First-principles data

According to r2SCAN+SOC, a neutral Y-on-Mg antisite (Y_{Mg}) in MgY3Zn4 (space group R-3m) (32-atom cell) has an average DOS within approximately ±0.4 eV of the Fermi level of 0.620 states/eV per atom. At the PBEsol level, Cl substituting for Ge in B20 RuGe (space group P213) (6.25% Cl) (remark: doubtful) shows a total magnetization of the cell of 0.351 Bohr magnetons and a largest single-site spin moment (m_max) of 0.037 Bohr magnetons. According to r2SCAN, Ta5Nb3Si6 (space group Amm2) has a formation energy of -0.34 eV atom⁻¹. At the PBEsol level, Ni5PdFe2 (space group I4/mmm) shows an average DOS within approximately ±0.4 eV of the Fermi level of 0.889 states/eV per atom, a DOS spin polarization near E_F of -60.92 %, a G_H of 103.5 GPa, an E_VRH of 268.0 GPa, a largest single-site spin moment (m_max) of 2.958 Bohr magnetons and an energy of mixing ΔE_mix (reference states: Ni3Fe and Pd3Fe, both in space group Pm-3m) of 36.95 meV per atom. At the PBEsol level, Ta2Pt9Ni (space group P4/mmm) shows an average DOS within approximately ±0.4 eV of the Fermi level of 0.738 states/eV per atom, a DOS spin polarization near E_F of -24.40 % and a largest single-site spin moment (m_max) of 0.600 Bohr magnetons. At the PBEsol level, a neutral W-on-Ag antisite (W_{Ag}) (next to 4 Ag, 6 Mo and 2 W) in WMoIrAg (space group Pmm2) (32-atom cell) shows an average DOS within approximately ±0.4 eV of the Fermi level of 0.711 states/eV per atom. According to optPBE-vdW, a (11-20) slab of BaPt3 (space group R-3m) (4.5 Å film) has an E_vac − E_F of 4.65 eV. According to PBEsol, a neutral Au monovacancy (V_{Au}) (site 4 of 7) in MnAu14Ge (space group Amm2) (32-atom cell) has an average DOS within approximately ±0.4 eV of the Fermi level of 0.386 states/eV per atom, a DOS spin polarization near E_F of -14.22 % and a largest single-site spin moment (m_max) of 4.054 Bohr magnetons. At the DD-r2SCANH level, a Ge-for-P substitution (Ge_{P}) in H2MnP2O7 (space group C2/c) (1 in 8) shows a calculated electronic gap between occupied and empty levels of 3.632 eV, a total magnetization of the cell of 19 Bohr magnetons and a largest single-site spin moment (m_max) of 4.428 Bohr magnetons. According to PBEsol, a Te-for-Se substitution (Te_{Se}) (next to 4 Cd) in Cd2ZnS2Se (space group R3) (1 in 4) has a substitution energy of 0.77 eV. At the r2SCAN level, a neutral S monovacancy (V_{S}) (site 3 of 6) in NbW3S6Te2 (space group Cm) (24-atom cell, from the pure elements) (remark: doubtful: it includes the strain energy of another functional's geometry) shows a formation energy E_f of 2.83 eV. At the rVV10 level, a nanosheet of Ge2Te3 (space group P-31m) (4 layers) shows a calculated energy band gap of 0.00 eV. At the r2SCAN+SOC level, a Sn-for-Ga substitution (Sn_{Ga}) in Sr2RuGa6 (space group P-3) (1 in 18) shows an average DOS within approximately ±0.4 eV of the Fermi level of 0.398 states/eV per atom. At the r2SCAN level, Ta substituting for Ti in TiPdSi (space group P-62m) (1 in 9) shows an average DOS within approximately ±0.4 eV of the Fermi level of 0.530 states/eV per atom. According to HSE06, a Mn-for-Hf substitution (Mn_{Hf}) in dihafnium sulfide (space group P6_3/mmc) (1 in 16) has an average DOS within approximately ±0.4 eV of the Fermi level of 0.231 states/eV per atom, a DOS spin polarization near E_F of -1.99 %, a total magnetization of the cell of 4.53 Bohr magnetons and a largest single-site spin moment (m_max) of 4.406 Bohr magnetons. According to HSE06, a (110) slab of HfMnIr2 (space group Fm-3m) (6.7 Å film) has a net magnetization of 1.18 μB per atom. At the HSE06 level, a (11-20) slab of lithium hexafluoroplumbate (space group P-31m) (10.1 Å film) shows an ionization potential (IP) of 9.11 eV. At the PBEsol level, the (10-11) surface of V4Cr2Mn3 (space group P-3m1) (12.6 Å film) shows an E_vac − E_F of 3.96 eV. According to r2SCAN+D3(BJ), the (100) surface of CaAg2SiSe4 (space group I222) (10.6 Å film) (remark: doubtful: the cells may differ in a second way, such as a distortion that only some of them made, so their differences needn't come from the stated change) has an E_surf of 0.38 J/m2. According to r2SCAN, a (100)-cut slab of InBiS2 (about 12 Å thick (on the ordered crystal's own axes), with Te for the outermost S) (remark: doubtful) has an E_vac − E_F of 4.34 eV. According to OFR2, Mg2AgInSe4 (space group Cm) (remark: doubtful) has a reciprocal of the direction-averaged inverse hole effective mass of 0.744 m₀. At the HSE03 level, a (001) slab of ordered Sn0.2Ge0.4Si0.4 (space group C2/m) (11.0 Å film, hydrogen-capped) shows an electron affinity (EA) of 3.52 eV. According to HSE06, a (110) slab of Mn2FePtNi2 (space group P4mm) (7.7 Å film) has a calculated energy band gap of 0.00 eV. According to EAM (force field), Ti2CoNi3Al10 (space group Amm2) (remark: doubtful: it relaxed to a cell whose proportions differ from the given one's by over 8%) has a bulk elastic modulus of 72 GPa. According to r2SCAN+D3(BJ), yttrium niobate (space group P2/c) has a formation energy of -3.50 eV atom⁻¹. At the r2SCAN level, Ti4CoAl3 (space group Cm) shows a lattice parameter a of 10.55 angstrom, a b-axis lattice constant of 3.020 angstrom and a length of lattice vector c of 9.095 angstrom. According to PBEsol, Cu2ZrS3 (space group C2/m) has a lowest q = 0 optical phonon frequency ν_opt (minus sign if imaginary) of 23.86 cm-1. At the vdW-DF2 level, a (11-20) slab of K6O2Se (space group P-31m) (13.8 Å film) shows an electron affinity (EA) of 2.11 eV. At the MACE-MPA-0 (machine-learned potential) level, Co2CuAl2 (space group I4/mmm) (remark: doubtful: it relaxed to a cell whose proportions differ from the given one's by over 8%) shows a G_H of 61.64 GPa, an E_VRH of 163.1 GPa, an elastic stiffness constant C11 of 178.8 GPa, an elastic stiffness constant C12 of 145.6 GPa, an elastic stiffness constant C13 of 129.6 GPa and an elastic stiffness constant C33 of 218.6 GPa. At the LDA level, a (110) slab of MgBeSe2 (space group I-42d) (10.0 Å film) (remark: doubtful: it includes the strain energy of another functional's geometry) shows an E_surf of 0.61 J/m2. According to r2SCAN, AlPS3Se (space group P1) has a lattice parameter a of 5.630 angstrom, a b-axis lattice constant of 5.735 angstrom, a length of lattice vector c of 5.906 angstrom, a ρ of 2.719 g/cm³, a mean nearest-neighbor separation of 2.115 angstrom and a mean separation ⟨d⟩ between aluminum and its 4 closest neighbors of 2.306 angstrom. At the rVV10 level, a neutral Ta-on-Sn antisite (Ta_{Sn}) (site 2 of 2) in Ta2Sn3Se10 (space group P-3m1) (45-atom cell) shows an average DOS within approximately ±0.4 eV of the Fermi level of 0.360 states/eV per atom.